First-principles data

According to HSE06, hexagonal AgAl3Ge2Mg3 [P-62m] (remark: doubtful: it includes the strain energy of another functional's geometry) has an E_form of -0.15 eV per atom.
According to r²SCAN+rVV10, orthorhombic SrSnO3 (strontium stannate) [Cmcm] has an E_form of -2.50 eV per atom.
At the HSE06 level, tetragonal AgMnPt [I4mm] shows an E_form of -0.33 eV per atom.
At the r2SCAN level, Zn2SSe [P-4m2] shows an E_form of -0.91 eV per atom.
At the PBEsol level, tetragonal AuGaHf4 [I422] shows an E_form of -0.37 eV per atom.
At the HSE06 level, monoclinic ordered In0.5GaAl1.5As2Bi [Cm] shows an E_form of -0.29 eV per atom.
According to HSE06, orthorhombic V5Zn [Cmmm] has an E_form of -0.02 eV per atom.
At the LDA level, InGeS3 [P-31m] shows an E_form of -0.49 eV per atom.
At the r2SCAN level, trigonal Ag2Ga2MgSr [P-3m1] shows an E_form of -0.33 eV per atom.
According to LDA, hexagonal N2PSeTi4 [P-6m2] (remark: doubtful: it includes the strain energy of another functional's geometry) has an E_form of -1.71 eV per atom.
According to PET-OMAD-S (machine-learned potential), Nb2AuC [P63/mmc] has an E_form of -0.50 eV per atom.
At the AM05 level, NaAg4I5 [I4/mmm] (remark: doubtful: it includes the strain energy of another functional's geometry) shows an E_form of -0.38 eV per atom.
According to rev-vdW-DF2, 2H β-gallium(II) selenide (input structure in space group P63/mmc) has an E_form of -0.56 eV per atom. In experiments on GaSe (phase not stated), the formation enthalpy is -35 kcal/mol (298 K, combustion calorimetry).
At the r²SCAN+rVV10 level, monoclinic AsB4NP2 [Pm] shows an E_form of -0.24 eV per atom.
According to r2SCAN, cubic NbRh4Sc [F-43m] has an E_form of -0.44 eV per atom.
According to LDA, monoclinic LaNaSr2Te4 [P2/m] has an E_form of -1.55 eV per atom.